DFT results

Formula & System & Method & Remark & Result \\
\hline
AlH(CH₃) adsorbed on the Ir-precovered (15.6 nm⁻²), Al/Ir-terminated (110) surface of IrAl & lateral cell area: 1.02 nm² & optB88-vdW//rev-vdW-DF2 & the same calculation in rev-vdW-DF2 missed its lab check on clean surfaces; a bond is so stretched that an adsorbate may be little more than its pieces; an adsorbed state may be short-lived & formation energy (against Al(s) and CH4(g)) -2.40 eV; change in adsorption energy from the clean surface (positive if weaker) -0.55 eV \\
interstitial F in amorphous In-Ga-Zn oxide (In:Ga:Zn = 1:4:1) & at a site where it rests at charge -1 as a fluoride ion, with F bonded to Ga at 1.88 Å, In at 2.18 Å, Fermi level at the conduction band minimum, against ½F2 & HSE06 (relaxed in HSE06) & a learned potential made the glass; not checked against measurements; one site in one model & formation energy (charge -1) -3.86 eV \\
an O vacancy near the interface of orthorhombic Hf0.5Zr0.5O2(100) on amorphous Al2O3 & 2.3 Å into the amorphous Al2O3 from interface 1, at a site bonded to 3 Al, Fermi level at the VBM of orthorhombic Hf0.5Zr0.5O2, against O2 molecules & r²SCAN & one site in one model; not checked against measurements & formation energy (charge +1) 3.92 eV; formation energy (charge 0) 6.82 eV \\
CHOH on the TMM-covered Ru(0001) surface (2.9 TMM nm⁻²) & 1.02 nm² cell, tmm: trimethylenemethane & RPBE//rev-vdW-DF2 & the same calculation in rev-vdW-DF2 missed its lab check on clean surfaces; an adsorbed state may be short-lived & formation energy (against CH4(g), H2O(g) and H2(g)) 3.00 eV; change in adsorption energy from the clean surface (positive if weaker) 1.03 eV \\
interstitial F in amorphous Ga-Zn oxide (Ga:Zn = 1:1) & at a site where it rests at charge -1 as a fluoride ion, with F bonded to Zn at 2.01 Å, Zn at 2.03 Å, Zn at 2.43 Å, Fermi level at the conduction band minimum, against ½F2 & DD-PBE0 & a learned potential made the glass; not checked against measurements; one site in one model; includes a lasting rearrangement of the glass & formation energy (charge -1) -4.85 eV \\
NH adsorbed on a silicon-terminated CoSi₂(111) slab precovered with 9.9 nitrogen atoms per nm² & lateral cell area: 1.12 nm² & RPBE//rev-vdW-DF2 & the same calculation in rev-vdW-DF2 missed its lab check on clean surfaces; the surface itself rearranges; the layer rearranges into a higher form than its reference, and a lower one may exist; may include a further rebuilding of the surface & formation energy (against NH3(g) and H2(g)) -0.02 eV; change in adsorption energy from the clean surface (positive if weaker) -0.67 eV \\
a Si vacancy near the interface of SiO2 on 4H-SiC(11-20) & 0.7 Å into the 4H-SiC from interface 1, at a site bonded to 3 C + 1 O, Fermi level at the VBM of 4H-SiC, against Si & HSE06 & one site in one model; not checked against measurements & formation energy (charge -2) 11.75 eV; formation energy (charge -3) 14.80 eV \\
SiH₂CH₃ on Si-terminated Mo₃Si(110) with 7.4 preadsorbed CH₃ per nm² & lateral cell area: 1.35 nm² & RPBE//rev-vdW-DF2 & the same calculation in rev-vdW-DF2 missed its lab check on clean surfaces; the layer has a lower arrangement that the search missed & formation energy (against CH4(g), SiH4(g) and H2(g)) 0.94 eV; change in adsorption energy from the clean surface (positive if weaker) 1.34 eV \\
NH₂ adsorbed on Mo(321) with an F precoverage of 10.8 nm⁻² & lateral cell area: 1.11 nm² & rev-vdW-DF2 & this method missed its lab check on clean surfaces & formation energy (against NH3(g) and H2(g)) -0.72 eV; change in adsorption energy from the clean surface (positive if weaker) 1.00 eV \\
substitutional indium (In_Al) near the interface in an amorphous Al₂O₃-on-In₃GaZn₂O₈ stack, both layers amorphous & 0.4 Å into the amorphous In3GaZn2O8 from interface 1, at a site bonded to 5 O, Fermi level at the VBM of amorphous In3GaZn2O8, against tetragonal In and fcc Al & HISS & one site in one model; a hybrid's energy for a metal is a doubtful reference; not checked against measurements & formation energy (charge 0) 4.33 eV \\
SiH2N(C(CH3)(NCH3))(CH3) adsorbed on Ni/Si-terminated NiSi(010) (axes b < a < c) & - & optB88-vdW//rev-vdW-DF2 & the same calculation in rev-vdW-DF2 missed its lab check & formation energy (against CH4(g), NH3(g), SiH4(g) and H2(g)) 1.74 eV \\
V_O+H complex in a-InSbO with In:Sb = 5:1 & site-averaged, Fermi level at the conduction band minimum (n-type limit), ½O₂ and ½H₂ references & HSE06 & a learned potential made the glass; not checked against measurements; some of its traps are shallow in r2SCAN, and may ionise in a larger cell & formation energy (charge -1) 4.24 eV \\
extra H atom on NiAl(110) (Al/Ni termination) at a pre-existing H coverage of 14.9 nm⁻² & lateral cell area: 0.94 nm² & rev-vdW-DF2 & this method missed its lab check on clean surfaces; the layer rearranges into a higher form than its reference, and a lower one may exist & formation energy (against H2(g)) -0.11 eV; change in adsorption energy from the clean surface (positive if weaker) 0.19 eV \\
an O vacancy holding one H in amorphous In-W oxide (In:W = 14:1) & mean over sites, Fermi level at the conduction band minimum, against ½O2 and ½H2 & HSE06 & a learned potential made the glass; not checked against measurements; single trapped electrons weren't searched, and may be lower in hybrids; some of its traps are shallow in r2SCAN, and may ionise in a larger cell; at some sites another trap is over 1 eV lower & formation energy (charge -1) 4.98 eV \\
atomic H coadsorbed with a pre-existing C₂H₅ adlayer (4.3 nm⁻²) on Al-terminated Al₃Ta(110) & lateral cell area: 1.4 nm² & r2SCAN+rVV10//rev-vdW-DF2 & the same calculation in rev-vdW-DF2 missed its lab check on clean surfaces & formation energy (against H2(g)) -0.49 eV; change in adsorption energy from the clean surface (positive if weaker) -0.54 eV \\
CHCCHCHCCH2C adsorbed on Ir(100) & - & optB88-vdW//rev-vdW-DF2 & the same calculation in rev-vdW-DF2 missed its lab check & formation energy (against CH4(g) and H2(g)) 5.26 eV \\
substitutional silicon (Si_Hf) near the interface in an amorphous HfO₂-on-In₃GaZn₂O₈ stack, both layers amorphous & 2.5 Å into the amorphous HfO2 from interface 1, at a site bonded to 8 O, Fermi level at the VBM of amorphous In3GaZn2O8, against Si and hcp Hf & r²SCAN & one site in one model; not converged with the cell's size; not checked against measurements & formation energy (charge +4) 4.48 eV; formation energy (charge +3) 3.79 eV; formation energy (charge 0) 3.57 eV \\
SiCl₃ adsorbed on the Si-terminated NiSi₂(111) surface precovered with 13.0 Si atoms/nm² & lateral cell area: 1.15 nm² & rev-vdW-DF2 & this method missed its lab check on clean surfaces; the surface itself rearranges & formation energy (against HCl(g), SiH4(g) and H2(g)) -3.34 eV; change in adsorption energy from the clean surface (positive if weaker) -0.02 eV \\
SiHI₂ adsorbed on a silicon-terminated TaSi₂(10-12) slab precovered with 7.9 bromine atoms per nm² & lateral cell area: 1.53 nm² & r2SCAN+rVV10//rev-vdW-DF2 & the same calculation in rev-vdW-DF2 missed its lab check on clean surfaces; the surface itself rearranges; the layer has a lower arrangement that the search missed; may include a further rebuilding of the surface & formation energy (against HI(g), SiH4(g) and H2(g)) -1.02 eV \\
COOH(ad) on a Rh(111) slab preloaded with 1.3 acac ligands per nm² & 1.57 nm² cell, acac: acetylacetonate & r2SCAN+rVV10//rev-vdW-DF2 & the same calculation in rev-vdW-DF2 missed its lab check on clean surfaces; the slab's lower magnetic state isn't used & formation energy (against H2O(g), CH4(g) and H2(g)) 0.99 eV \\
CHCCHC* on Al/Cu-terminated θ-CuAl₂(101) & - & rev-vdW-DF2 & this method missed its lab check & formation energy (against CH4(g) and H2(g)) 6.42 eV \\
Hf(CH3O)(MeCp)2(CH3)(NH) adsorbed on Hf/N-terminated HfN(100) & - & rev-vdW-DF2 & this method missed its lab check; some starts fell apart, so it may be short-lived & formation energy (against Hf(s), CH4(g), H2O(g), NH3(g) and H2(g)) 8.64 eV \\
Co(tmeda)(CH3)Cl adsorbed on Co(0001) & tmeda: tetramethylethylenediamine & optB88-vdW//rev-vdW-DF2 & the same calculation in rev-vdW-DF2 missed its lab check; some starts fell apart, so it may be short-lived & formation energy (against Co(s), CH4(g), NH3(g), HCl(g) and H2(g)) 4.10 eV \\
aluminum vacancy near the Al₂O₃/Al₀.₂₅Ga₀.₇₅N(0001) interface & 4.1 Å into the Al0.25Ga0.75N from interface 2, the N face, (000-1), of Al0.25Ga0.75N against Al2O3, at a site bonded to 4 N, Fermi level at the VBM of Al0.25Ga0.75N, against fcc Al & r²SCAN & one site in one model; the defect moves or rebonds away from this site; not converged with the cell's size; not checked against measurements & formation energy (charge +4) 8.83 eV \\
CH₂N adsorbed on the Si/Ti termination of Ti₅Si₃(0001) & - & rev-vdW-DF2 & this method missed its lab check; the program warned about an electronic state & formation energy (against CH4(g), NH3(g) and H2(g)) -0.66 eV \\
single aluminum vacancy near the interface of fully strained Al₀.₂₅Ga₀.₇₅N on (0001)-oriented GaN & 1.6 Å into the Al0.25Ga0.75N from interface 1, the Ga face, (0001), of GaN against Al0.25Ga0.75N, at a site bonded to 4 N, Fermi level at the VBM of GaN, against fcc Al & HISS & one site in one model; the defect moves or rebonds away from this site; a hybrid's energy for a metal is a doubtful reference; not checked against measurements & formation energy (charge +4) 6.16 eV; formation energy (charge +3) 6.63 eV; formation energy (charge +2) 8.23 eV \\
O interstitial near the o-HfO₂(100)/a-SiO₂ interface & 5.6 Å into the orthorhombic HfO2 from interface 2, bonded to 3 Hf + 1 O at charge 0, bonded to 3 Hf at charge -2, Fermi level at the VBM of orthorhombic HfO2, against O2 molecules & r²SCAN & one site in one model; not checked against measurements & formation energy (charge 0) 1.51 eV; formation energy (charge -1) 3.38 eV; formation energy (charge -2) 4.55 eV \\
SiH₃SiHSiH₃ adsorbed on Ru/Si-terminated CsCl-type RuSi(110) precovered with 7.2 Cl per nm² & lateral cell area: 0.97 nm² & rev-vdW-DF2 & this method missed its lab check on clean surfaces; the surface itself rearranges; the layer rearranges into a higher form than its reference, and a lower one may exist; an adsorbate has partly split; an adsorbed state may be short-lived & formation energy (against SiH4(g) and H2(g)) -1.77 eV \\
single arsenic vacancy near the interface of fully strained In₀.₅Ga₀.₅As on (001)-oriented InP & 3.7 Å into the In0.5Ga0.5As from interface 1, at a site bonded to 2 Ga + 2 In, Fermi level at the VBM of In0.5Ga0.5As, against grey As & r²SCAN & one site in one model; not converged with the cell's size; not checked against measurements & formation energy (charge -1) 3.29 eV \\
substitutional nitrogen (N_O) near the interface in an amorphous Al₂O₃-on-InGaZnO₄ stack, both layers amorphous & 5.2 Å into the amorphous Al2O3 from interface 2, at a site bonded to 3 Al, Fermi level at the VBM of amorphous InGaZnO4, against N2 molecules and O2 molecules & HISS & one site in one model; not checked against measurements & formation energy (charge 0) 5.85 eV; formation energy (charge -1) 9.16 eV \\
SiCl₃* on Si-terminated IrSi(011) (b < a < c) at a preadsorbed P coverage of 10.2 nm⁻² & lateral cell area: 1.57 nm² & rev-vdW-DF2 & this method missed its lab check on clean surfaces; the surface itself rearranges; an adsorbed state may be short-lived & formation energy (against HCl(g), SiH4(g) and H2(g)) -3.01 eV; change in adsorption energy from the clean surface (positive if weaker) 0.92 eV \\
CH₃C(C)CH₂ adsorbed on the Al/Ru termination of RuAl(110) & - & r2SCAN+rVV10//rev-vdW-DF2 & the same calculation in rev-vdW-DF2 missed its lab check; the slab's lower magnetic state isn't used & formation energy (against CH4(g) and H2(g)) 3.35 eV \\